Simulation summary

With RPBE//r²SCAN+rVV10, we obtain for the reaction H2O(g) → O(surface) + H2(g) on rearranged bare C54-TiSi₂(001) carrying 5.1 adsorbed O per nm² (surface unit cell of 1.57 nm²) (remark: not checked against measurements; a rebuilt layer, which a real surface needn't reach) an avg. reaction energy, zero to current coverage of -1.18 eV.
Calculations on a Rh atom occupying a Ta lattice site (RhTa) in hexagonal tantalum diboride [P6/mmm] with optB86b-vdW on r²SCAN geometries (remark: not checked against measurements) yield a defect formation energy of dissolved Rh, chemical potentials fixed by bulk Rh and bulk Ta of 1.81 eV.
With RPBE//rev-vdW-DF2, we obtain for the reaction AlFI* → AlI* + F* on Al-terminated NiAl(100) an activation energy from the adsorbed reactant of 0.45 eV.
With ωB97M-V/SMD//B3LYP-D4, we obtain for the third intermediate in the aqueous cleavage of the Si-N bond of Si(NHSiH3)(NH2)2-NHSiH3 (a cluster model of silicon nitride) by HF2⁻ with NH4⁺ (3 further explicit waters, etchant at 1 mol/L, its parts already together, associative path; at this point: adduct) a Wiberg bond index of the Si–N bond to the leaving group of 0.62, an IAO-derived charge of the silicon center of 1.79 e and an intrinsic atomic orbital (IAO) charge of the departing nitrogen of -1.16 e.
Calculations on Hf on In's site next to a vacancy of O in bixbyite In2O3 [Ia-3] (on the In site with 6 O neighbours at a mean 2.19 Å, net spin 0 μB at charge +3 and 1 μB at charge +2) with DD-r²SCAN (remark: the pair isn't bound at some charges; the host also self-traps holes; such values missed their lab check) yield a FWHM at 0 K of the luminescence from hole capture by a centre of charge +2 of 0.43 eV.
With harmonic transition-state theory on rev-vdW-DF2, we obtain for the Si₂H₆* → 2 SiH₃* reaction on silicon-terminated NiSi₂(111) carrying a 5.2 nm⁻² CH₂CHCH₂ precoverage (1.15 nm² surface supercell) (remark: this method missed its lab check on clean surfaces' barriers; the surface itself rearranges; the layer rearranges into a lower form than its reference; the layer has a lower arrangement that the search missed; counts from the reactant's rearranged layer; the search may have missed a lower arrangement of the layer; no saddle, and the path may rise further) a log10(kf/s⁻¹) at 200 °C of -15.9, a log10(kf/s⁻¹) at 300 °C of -10.6 and a log10(kf/s⁻¹) at 400 °C of -6.8.
Calculations on randomly distributed Cl_Ni substitutional defects in trigonal Ni₂Al₃ [P3̄m1] (6.0 defects per 100 lattice sites, i.e. 15% of the Ni sublattice) with r²SCAN on PBEsol geometries (remark: the lattice partly rebuilt itself on relaxing) yield an approx. Al share of PDOS(EF) of 19 %, an approx. Ni share of PDOS(EF) of 79 % and an approx. Cl share of PDOS(EF) of 3 %.
Calculations on polar orthorhombic (Pca21) ZrO2 with Ca on 3.12% of the cation sites and W on 3.12% of the cation sites (stress-free, one quasi-random Zr30CaWO64 cell, uniform polarization reversal through the tetragonal structure) with GGA-PBEsol (remark: not checked against measurements) yield a transition-state energy for polarization switching, relative to the initial polar state of 31.5 meV per formula unit, a reaction energy of polarization switching, E_final − E_initial, without dopant rearrangement of -3.2 meV per formula unit and a Ps = ΔP/2 along the c axis of 53.6 μC/cm².
With RPBE//r²SCAN+rVV10, we obtain for the reaction O-SiH2(NHtBu)* + N2O → O-SiH(NHtBu)(OH)* + N2 (oxidant's insertion; following O-H* + SiH2(NHtBu)2 → O-SiH2(NHtBu)* + tBuNH2; the grafted Si is bonded to one O of the surface) on α-cristobalite SiO₂(101) at a hydroxyl coverage of 4.9 nm⁻² (one OH per silanol Si) (1.63 nm² surface cell) (remark: not checked against measurements; a lower path may exist) an activation energy Ea measured from the adsorbed state of 1.96 eV, a ΔE‡ relative to separated reactants of 2.15 eV, a backward activation energy from the adsorbed product complex of 5.69 eV and an effective activation barrier E_eff (maximum height of any state above any preceding state, desorption included) of 2.15 eV.
Calculations on an isolated slab of 4 cation layers cleaved from bulk brookite TiO₂ parallel to (210) (orientation given for a 9.2 × 5.4 × 5.1 Å bulk cell, each surface carrying 4 adsorbed HF per 73 Å²) with r²SCAN+rVV10 (remark: not checked against measurements) yield a surface formation energy (mean of both faces, relative to the crystal and free HF at 0 K) of -0.40 J/m^2 and an energy of adsorption on the initially bare film, per HF (negative when energetically favoured) of -1.711 eV.
Calculations on gaseous MoO2(acac) (name: (acetylacetonato)dioxomolybdenum) with G0W0@ωB97X-D3(BJ)//ωB97X-D3(BJ) (remark: not checked against measurements) yield an electron binding energy of occupied level 1, numbered downward from the highest with degenerate levels taken together of 7.8 eV, an electron binding energy of occupied level 2, numbered downward from the highest with degenerate levels taken together of 9.9 eV, an electron binding energy of occupied level 3, numbered downward from the highest with degenerate levels taken together of 10.4 eV, an electron binding energy of occupied level 4, numbered downward from the highest with degenerate levels taken together of 10.8 eV, an electron binding energy of occupied level 5, numbered downward from the highest with degenerate levels taken together of 11.1 eV and an electron binding energy of occupied level 6, numbered downward from the highest with degenerate levels taken together of 11.5 eV.
With r²SCAN on HSE06 geometries, we obtain for the C-S pair (Cᵢ–S_C) in cubic diamond (carbon) (charge +1, spin 1/2, about C1 symmetry, nucleus: C with 3 C at 1.33 to 1.47 Å and 1 S at 1.73 Å, part of the defect, 1.33 Å from the atom with the most spin) a Voronoi spin population of the atom of -0.002 electrons.
Calculations on Rh on Ga's site in zinc-blende GaAs [F-43m] (net spin 1 μB at charge +1 and 2 μB at charge 0) with DD-r²SCAN + one-dimensional multiphonon theory with HSE06 coupling (remark: the spin is unsure; from an extrapolated curve; such values missed their lab check badly, and real capture can be far faster) yield a hole capture cross-section σp at 300 K via direct multiphonon emission, defect charge q = 0 before capture of 1.1e-16 cm².
Calculations on an O atom (bonded to 2 In and 1 Zn; to 3 In and 1 Zn without the defect; 2.88 Å from the defect) at an O vacancy holding one H (charge +1; as H on metal; the missing O was bonded to 3 In; nearest metals In at 1.7 Å, In at 2.0 Å, In at 3.3 Å, Zn at 3.5 Å and In at 3.6 Å) in amorphous In-Zn oxide (In:Zn = 2:1) with r²SCAN (remark: not checked against measurements; a learned potential made the glass; includes a lasting rearrangement of the glass; without the cell's charged background, about 0.2 eV higher per unit of positive charge; with the core hole its sign may differ) yield an O 1s XPS binding energy shift (initial-state approximation) referenced to the mean of all O sites in the defect-free film of -0.03 eV and an initial-state contribution to the O 1s binding energy shift, referenced to the same atom with no defect present of -0.23 eV.
With RPBE ΔSCF on r²SCAN+rVV10 geometries, we obtain for a surface Ti atom (bonded to 5 N, and to B of the adsorbate; level with the adsorbate-free surface's top heavy atom) beside the adsorbed product of the step B2H6 → H* + B2H5* (B2H6 dissociates at its B-H bond) on bare TiN (100) substrate (adsorption density 0.86 nm⁻²) (remark: its lab check passed, but had no case like this; its calibration, in a metal, may not carry over; the product may have lower forms) a Ti 2p3/2 BE (vs. EF, one-point calibration to experiment) of 454.83 eV.
Calculations on one impact of a neutral 25 eV Ar atom on Si(111), with one H on each top Si atom (incident along the normal, aimed at a point 0.1 Å from the highest Si atom, on a line that passes 0.10 Å from H 1.5 Å above the top and 0.10 Å from Si at the top, slab at 0 K) with PBEsol on r²SCAN geometries (remark: not checked against measurements; one trajectory, not a mean) yield a ΔE from the pre-impact slab and free projectile to the relaxed slab and everything that left it, at rest of 7.99 eV.